Simulation summary

compound; space group; case; method; result; experimental value
Sc4CoNi2; R-3m; double counting: fixed, kelvin: 600; r2SCAN+DMFT at 600 K with a fixed double counting, paramagnetic; "paramagnetic DMFT band gap 0.0 eV; m*/m_band (DMFT) 1.08; Sommerfeld coefficient γ per formula unit from DMFT 8.1 mJ/(mol K²); max. long-lived local moment mz (DMFT, PM phase) 0.05 μB; highest DMFT-calculated instantaneous local moment along the quantization axis 1.37 μB"; -
Cr5B3; I4/mcm, no. 140; -; r2SCAN; "shear strain corresponding to the ideal shear strength 20 %; ideal strength τ_max for (001)[100] shear 32.4 GPa"; -
ferroelectric TaLiO3; -; -; r2SCAN; "ρ 7.45 g/cm3; energy relative to competing phases -38 meV per atom; crystal binding energy relative to isolated atoms 6.56 eV per atom"; density 7450 kg/m³, or 7.45 g/cm³ (single crystal, trigonal 3m)
Pt2CaB; P6_222, no. 180; (10-11) slab; r2SCAN; γ_surf 1.38 J/m2; -
perovskite HfCaS3; -; -; r2SCAN; net magnetic moment μ 0.00 μB/atom; -
kesterite-type ZnCu2GeS4; -; -; r2SCAN+rVV10; net magnetic moment μ 0.00 μB/atom; -
Ti2Ge; I4/mcm, no. 140; (332) slab; r2SCAN; workfunction 4.19 eV; -
Sc2AsO2; I4/mmm, no. 139; -; r2SCAN; ΔEf -2.80 eV per atom; -